Ca(SCN)2·2H2O (space group Pnma) by r2SCAN and r2SCAN+rVV10 → high-frequency dielectric constant ε_∞ 2.89, ε_ionic 3.30, refraction index 1.70, Δn 0.267, R (below E_g) 0.067, electronic polarizability 16.2 Å³ per formula unit
Ba1 Cr2 O8 Pd1 (space group P-3) by r2SCAN and HSE06 → high-frequency dielectric constant ε_∞ 4.51, ε_ionic 4.99, refraction index 2.12, Δn 0.183, R (below E_g) 0.130, electronic polarizability 23.0 Å³ per formula unit
Ag2 Ge1 S1 Se2 (space group Cmc21) by r2SCAN and r2SCAN+rVV10 → high-frequency dielectric constant ε_∞ 8.58, ε_ionic 3.24, refraction index 2.93, Δn 0.156, R (below E_g) 0.241, electronic polarizability 24.5 Å³ per formula unit
B2 Se6 Sr1 (space group Cmc21) by hybrid DFT (HSE06) → high-frequency dielectric constant ε_∞ 5.39, refraction index 2.32, Δn 0.359, R (below E_g) 0.158, electronic polarizability 31.3 Å³ per formula unit
H3 I1 Li1 N1 (space group Cmc21) by r2SCAN and r2SCAN+rVV10 → high-frequency dielectric constant ε_∞ 2.78, refraction index 1.67, Δn 0.047, R (below E_g) 0.063, electronic polarizability 8.43 Å³ per formula unit, highest polar LO phonon frequency 3530 cm⁻¹
Cu1 La1 Mg1 Se3 (space group P21/m) by hybrid DFT (HSE06) → high-frequency dielectric constant ε_∞ 7.08, refraction index 2.66, Δn 0.202, R (below E_g) 0.206, electronic polarizability 22.1 Å³ per formula unit
Tb(HCO2)3 (space group R3m) by hybrid DFT (HSE06) → high-frequency dielectric constant ε_∞ 2.86, refraction index 1.69, Δn 0.018, R (below E_g) 0.066, electronic polarizability 11.3 Å³ per formula unit
Cl1 Mn2 O4 P1 (space group Pna21) by hybrid DFT (HSE06) → high-frequency dielectric constant ε_∞ 3.00, refraction index 1.73, Δn 0.027, R (below E_g) 0.072, electronic polarizability 10.8 Å³ per formula unit
Mo1 O6 Ta1 Zn2 (space group P21/m) by hybrid DFT (HSE06) → high-frequency dielectric constant ε_∞ 5.23, refraction index 2.29, Δn 0.132, R (below E_g) 0.153, electronic polarizability 15.3 Å³ per formula unit
F1 In1 O1 (space group Fddd) by DFT (r2SCAN) (remark: has imaginary modes) → high-frequency dielectric constant ε_∞ 3.48, refraction index 1.86, Δn 0.030, R (below E_g) 0.091, electronic polarizability 4.09 Å³ per formula unit, highest polar LO phonon frequency 594 cm⁻¹
C2 Li2 (space group Immm) by DFT (r2SCAN) → high-frequency dielectric constant ε_∞ 3.14, ε_ionic 2.96, refraction index 1.77, Δn 0.218, R (below E_g) 0.077, electronic polarizability 4.63 Å³ per formula unit
KHTeOF4 (space group P21) by hybrid DFT (HSE06) → high-frequency dielectric constant ε_∞ 2.20, refraction index 1.48, Δn 0.061, R (below E_g) 0.038, electronic polarizability 8.40 Å³ per formula unit
Ag1 O8 Pt1 S2 (space group C2/m) by r2SCAN and HSE06 → high-frequency dielectric constant ε_∞ 3.46, ε_ionic 4.15, refraction index 1.86, Δn 0.098, R (below E_g) 0.090, electronic polarizability 17.0 Å³ per formula unit
W2MoTe4Se2 (space group P3m1) by hybrid DFT (HSE06) → high-frequency dielectric constant ε_∞ 12.8, refraction index 3.58, Δn 1.524, R (below E_g) 0.318, electronic polarizability 42.2 Å³ per formula unit
Bi1 Mg1 Sb1 Sr2 (space group Cmc21) by hybrid DFT (HSE06) → high-frequency dielectric constant ε_∞ 9.24, refraction index 3.04, Δn 0.073, R (below E_g) 0.255, electronic polarizability 30.0 Å³ per formula unit
La2 N4 Sr1 Ti1 (space group Cmcm) by DFT (r2SCAN) (remark: has imaginary modes) → high-frequency dielectric constant ε_∞ 7.04, refraction index 2.65, Δn 0.106, R (below E_g) 0.205, electronic polarizability 22.6 Å³ per formula unit, highest polar LO phonon frequency 802 cm⁻¹